Calculated properties

We ran hybrid DFT (HSE06) on Nb at the Ga position (NbGa) in wurtzite GaN (charge 0, spin 1, about C3v symmetry, nucleus: Ga with 4 N at 1.93 to 1.96 Å, 3.32 Å from the atom with the most spin, mean of 3 alike) and found that its ⁶⁹Ga quadrupole coupling constant is -5.18 MHz, its nuclear quadrupole coupling asymmetry η is 0.41, its net unpaired spin inside the atomic Voronoi polyhedron is 0.013 electrons, its PAW-sphere s spin population of the atom is 0.003 electrons, its net p-electron spin within the atom's projector augmented-wave sphere is 0.005 electrons and its d-orbital spin population in the atom's PAW sphere is 0.002 electrons. When Mg at the Ga position adjacent to Cl at the O position (MgGa–ClO) in monoclinic Ga2O3 (charge +1, spin 1/2, on the O site with 3 Ga at a mean 1.91 Å and the Ga site with 6 O at a mean 2.00 Å, about C1 symmetry, nucleus: Ga with 4 O at 1.81 to 1.92 Å, 1.92 Å from the atom with the most spin) is calculated with hybrid DFT (HSE06), the ⁶⁹Ga quadrupole coupling constant is 30.4 MHz, the nuclear quadrupole coupling asymmetry η is 0.33, the net unpaired spin inside the atomic Voronoi polyhedron is -0.005 electrons, the PAW-sphere s spin population of the atom is -0.005 electrons, the net p-electron spin within the atom's projector augmented-wave sphere is -0.010 electrons and the d-orbital spin population in the atom's PAW sphere is 0.006 electrons.